First-principles data

r²SCAN0 gives Ti$_2$HfSr$_3$O$_9$ (P4/mmm, tetragonal) a theoretical electronic band gap of 4.26 eV.